Relaxed structures from a DFT study of the reaction Si3H8* → SiH3SiH2SiH2* + H* on Si-terminated TaSi2(10-12) precovered with 3.9 N(CH3)2 per nm²

They can include metastable forms and reference structures, such as a clean host or a free molecule. Learned potentials proposed many of the starting structures, and made any amorphous part.

A slab (C12H36N6Si60Ta27), relaxed in rev-vdW-DF2 with the first 45 atoms held:
141
Lattice="14.3049 0 0 -4.6427 10.6756 0 0 0 25" pbc="T T F"
Si 10.787 1.638 6
Si 6.519 2.264 6.038
Si -0.298 5.197 6
Si 9.74 5.822 6.038
Si 2.923 8.755 6
Si -1.344 9.381 6.038
Si 13.721 0.529 6.488
Si 2.636 4.087 6.488
Si 5.857 7.646 6.488
Ta 8.317 0.564 6.88
Si 4.068 1.101 6.86
Ta 11.538 4.123 6.88
Si 7.289 4.66 6.86
Ta 0.454 7.681 6.88
Si 10.509 8.218 6.86
Ta 0.257 3.004 7.31
Ta 3.478 6.563 7.31
Ta 6.698 10.121 7.31
Ta 1.67 0.107 7.74
Ta 4.891 3.665 7.74
Ta 8.112 7.224 7.74
Si 9.069 3.049 7.759
Si -2.015 6.607 7.759
Si 1.205 10.166 7.759
Si 12.182 1.921 8.132
Si 1.098 5.48 8.132
Si 4.319 9.038 8.132
Si 6.761 2.045 8.581
Si 2.493 2.671 8.62
Si 9.981 5.604 8.581
Si 5.714 6.229 8.62
Si -1.103 9.162 8.581
Si 8.935 9.788 8.62
Si 9.695 0.936 9.069
Si -1.389 4.494 9.069
Si 1.831 8.053 9.069
Si 0.042 1.508 9.442
Si 3.263 5.067 9.442
Si 6.483 8.625 9.442
Ta 4.291 0.971 9.461
Ta 7.512 4.53 9.461
Ta 10.733 8.088 9.461
Ta 10.536 3.411 9.891
Ta -0.548 6.97 9.891
Ta 2.672 10.528 9.891
Ta 11.967 0.523 10.298
Si 5.049 3.43 10.289
Ta 0.867 4.069 10.275
Si 8.273 7.01 10.33
Ta 4.09 7.634 10.312
Si -2.81 10.565 10.318
Si 8.178 2.329 10.678
Si 11.392 5.882 10.704
Si 0.312 9.427 10.691
Si 12.765 3.1 11.188
Si 5.915 6.029 11.216
Si 4.921 10.227 11.167
Si 2.685 2.443 11.255
Si 1.696 6.647 11.266
Si 9.093 9.56 11.316
Si 5.646 1.37 11.685
Si 8.899 4.931 11.732
Si -2.206 8.464 11.76
Ta 0.257 1.434 12.013
Ta 3.516 4.924 11.977
Ta 6.671 8.54 12.044
Si -0.632 5.446 12.126
Si 10.356 1.936 12.183
Si 2.481 9.048 12.159
Ta 3.337 0.216 12.388
Ta 6.505 3.816 12.369
Ta 9.794 7.336 12.43
Ta 7.911 0.899 12.768
Ta 0.077 8.021 12.85
Si 12.151 0.455 12.917
Si 1.132 3.951 12.879
Ta 11.176 4.406 12.895
Si 4.296 7.606 12.931
Si 4.162 2.642 13.205
Si 7.311 6.266 13.187
Si -3.679 9.919 13.172
Si 8.723 3.231 13.545
Si -2.126 6.693 13.515
Si 1.006 10.48 13.583
Si 5.072 10.005 13.838
Si -1.108 2.963 13.878
Si 2.651 6.166 14.047
N 10.112 8.806 14.54
H 8.011 9.057 14.536
N 1.246 7.167 14.747
N 9.864 3.893 14.819
H 9.139 5.878 15.027
H -0.041 5.504 15.076
H 2.56 8.826 15.086
H 0.666 1.101 15.174
H 10.554 1.904 15.177
H -2.147 8.726 15.162
C 8.835 8.951 15.246
H 5.236 6.276 15.271
N 3.345 5.37 15.457
N -0.614 2.725 15.563
H 1.734 4.009 15.627
H 5.284 4.527 15.591
C 0.372 6.355 15.631
H 6.394 8.036 15.584
C 1.849 8.2 15.64
C -3.156 8.679 15.591
N 5.116 9.705 15.571
C 10.209 2.782 15.738
C 9.449 5.035 15.657
H 3.35 3.287 15.826
C 4.743 5.468 15.825
H 8.283 0.493 15.916
H 8.658 8.047 15.852
H 8.839 9.826 15.92
C 0.27 1.674 16.024
C 2.735 4.189 16.041
H -0.459 6.982 15.992
H -3.273 7.722 16.128
H 1.049 8.835 16.053
H 9.32 2.508 16.329
H -1.668 4.396 16.293
H 8.611 4.751 16.321
H 10.305 5.356 16.276
C 5.884 8.708 16.285
H -3.262 9.506 16.317
H 10.995 3.103 16.427
H 0.94 5.995 16.506
H 2.384 7.706 16.474
C 4.281 10.473 16.479
H 1.131 2.083 16.587
H -0.262 0.981 16.708
C -1.028 3.58 16.658
H 4.85 5.666 16.91
H 5.221 8.097 16.927
H 6.641 9.174 16.949
H 2.652 4.285 17.142
H 3.628 9.802 17.07
H 9.538 0.372 17.2
H -0.149 4.03 17.159
H 12.729 3.012 17.438
